Simulation summary

The reaction [C2H3O2]* + CoCp2 → C5H5* + [C2H3O2]Co(C5H5) (CoCp2 = bis(cyclopentadienyl)cobalt) at a full inhibitor layer of acetic acid (bound by AcOH + OH* → C2H3O2* + H2O; 0.7 per nm²) on methyl-functionalized amorphous SiO<sub>2</sub> (model of SiOCH) with 2.8 Si-CH<sub>3</sub>/nm² and 1.4 OH/nm² (1.45 nm² cell, gas at 10 Pa) was studied in transition-state theory on HSE06-D3(BJ)//r2SCAN+rVV10 (remark: not checked against measurements; a higher saddle may lie on the way; from a constrained structure, not a true saddle; its electronic state is in doubt; one patch of a glass that a learned potential made; the by-product is still bonded; the slab may have a lower form; with estimated vibrations), where its log10 of the net rate per site in s⁻¹, ignoring competing reactions (150 °C) equals -19.9, its log10 of the net rate per site in s⁻¹, ignoring competing reactions (250 °C) equals -16.1 and its log10 of the net rate per site in s⁻¹, ignoring competing reactions (350 °C) equals -13.5.
The reaction RuO4 → RuO3* + O* at a full inhibitor layer of butyl(dimethylamino)dimethylsilane (bound by SiMe2(nBu)(NMe2) → SiC8H20N* + ½ H2; 1.9 per nm²), less one molecule per cell, on clean (0001) surface of ruthenium (1.57 nm² cell, gas at 10 Pa) was studied in transition-state theory on rev-vdW-DF2//r2SCAN+rVV10 (remark: not checked against measurements; an unconfirmed saddle; its electronic state is in doubt; with estimated vibrations), where its log10 of the net rate per site in s⁻¹, ignoring competing reactions (150 °C) equals 4.3, its log10 of the net rate per site in s⁻¹, ignoring competing reactions (250 °C) equals 4.3 and its log10 of the net rate per site in s⁻¹, ignoring competing reactions (350 °C) equals 4.2.
The reaction [C8H17O3P]H* + RuO4 → [C8H17O3P]ORuO2(OH)* at a full inhibitor layer of octylphosphonic acid (bound by OctPO3H2 + NH2* → PC8H18O3* + NH3; 4.3 per nm²), less one molecule per cell, on amorphous Si<sub>3</sub>N<sub>4</sub>, surface groups: 4.3 NH<sub>2</sub>/nm² + 4.3 NH/nm² (1.16 nm² cell, gas at 10 Pa) was studied in transition-state theory on rev-vdW-DF2//r2SCAN+rVV10 (remark: not checked against measurements; an unconfirmed saddle; its edge-sharing tetrahedra may be unusually reactive; one patch of a glass that a learned potential made; the reference layer relaxed to a lower form; the slab has a lower form; with estimated vibrations), where its log10 of the net rate per site in s⁻¹, ignoring competing reactions (150 °C) equals -8.2, its log10 of the net rate per site in s⁻¹, ignoring competing reactions (250 °C) equals -6.6 and its log10 of the net rate per site in s⁻¹, ignoring competing reactions (350 °C) equals -5.5.